DFT results

rhombohedral C2 Nb1 Si1 (R3m), (11-20) surface plane, 6.4 Å film
functional: PBEsol
VBM depth below vacuum: 4.16 eV

C49 TiSi2 (Cmcm), (001) surface, 7.1 Å film
functional: revPBE
vacuum work function: 4.17 eV
expt.: TiSi2 (Fddd): work function 3.95 eV